First-principles data

| formula | symmetry | system | functional | result |
|---|---|---|---|---|
| (010)-oriented Lu2N3Y surface | Immm | 4.8 Å thick | PET-MAD-S 1.6+D3(BJ) (machine-learned potential) | γ_surf 1.55 J/m2 |
| K3NaO6Te2 | P-3 | - | r²SCAN | electron effective mass 1.19 mₑ |
| Al2As6Ga3Sc | P31m | - | GGA-PBEsol | V/N 23.6 Å3/atom |
| carbon dioxide | P3_121 | Al_{C} center, 1/18 substitution | r²SCAN+D3(BJ) | M_tot per cell 1 Bohr magnetons; largest on-site spin moment 0.093 Bohr magnetons |
| PtPdSi2 | Pmn21 | Ga substituting for Si (site 2 of 2), 12.5% Ga | GGA-PBEsol | a 3.527 Å; b-axis lattice constant 5.571 Å; c 6.024 Å; mean dopant–neighbour distance over the 8 closest atoms 2.632 Å; relative variation of the volume per atom 0.529 % |
| (110)-oriented L21 AlCo2Fe surface | - | 6.0 Å thick | GGA-PBEsol | γ_surf 2.61 J/m2 |
| LaOF | F-43m | (110) surface, 6.1 Å film | HSE06@PBE | ionization potential 5.64 eV |
| (100)-oriented ordered Mg0.75Zn0.25O surface | I4/mmm | 8.5 Å thick | HSE06@PBE | calculated smallest direct gap 4.426 eV |
| O8ScSi2Ta | I-4m2 | Al_{Si} center (site 1 of 2), 25% Al substitution | GGA-PBE | M_tot per cell 0.993 Bohr magnetons; largest on-site spin moment 0.136 Bohr magnetons |
| AlAsInSb | P3m1 | Te_{As} center, 11.1% Te substitution | r²SCAN | calculated HOMO-LUMO energy gap ΔE_HL 0.000 eV |
| AgCo | - | thin (11-20)-oriented layer, ~8 Å slab cut parallel to the {110} planes of the cubic parent structure | GGA-PBE | calculated band gap 0.00 eV |
| N2NbZr | P-6m2 | neutral N_{i} center, cell size N_atoms = 36 | GGA-PBEsol | maximum host-atom displacement 0.650 Å |